{"formula": "cubic BaSrZrTiO6", "sg": "F-43m", "xc": "r²SCAN", "formation energy [eV per atom]": -3.50}